Simulation summary

Formula & Symmetry & System & Functional & Remark & Gradient of formation energy against tensile biaxial strain, (001) plane, charge -1, p-type limit (E$_{F}$ at VBM) [meV/%] & Rate of change of formation energy with axial tensile strain, stress applied along [100] only, charge -1, electron chemical potential at the valence band maximum [meV/%] \\
\hline
HfO2 & Pca21 & F on O's site next to Ti on Hf's site, in its lowest form at each charge & DD-r²SCAN & the supercell may bias an open shell's anisotropy; not checked against measurements & -28 & 15 \\